Calculated properties

HSEsol predicts that cubic MgAl (Pm-3m) has an average volume per atom of 18.9 Å³ per atom.
DFT-HSE06 predicts that HgZn4SeTe4 (Cm) (-0.75% biaxial strain in the (001) plane) has a calculated E_gap of 1.30 eV.
rev-vdW-DF2 gives Zr2InN (P63/mmc) a formation enthalpy of -1.21 eV per atom.
DFT-PBEsol gives TlKF2 (R-3m) a B_0 of 36 GPa.